Task: estimate the PET-MAD-S 1.6 (machine-learned potential) result for TaNb3Se8 [P-3m1] (remark: doubtful: it includes the strain energy of another functional's geometry).
Answer: mixing energy relative to TaSe₂ and NbSe₂ in the P-3m1 structure 1.925 meV per atom